* monoclinic HfTiSe2Te2 (#10), uniaxial strain ε = +1% along [010]: rVV10 longest Hf bond length in the first coordination shell 2.887 Å, average lateral strain -0.368 %
* monoclinic Sc3HfZr2Ni6 (#12), -1% equibiaxial strain in (001): r²SCAN longest Hf bond length in the first coordination shell 2.725 Å, relative change in the (001) interplanar spacing 1.189 %
* orthorhombic ordered Hf0.5Zr0.5O2 (#31), uniaxial strain ε = +1.5% along [100]: r²SCAN longest Hf bond length in the first coordination shell 2.608 Å, average lateral strain -0.352 %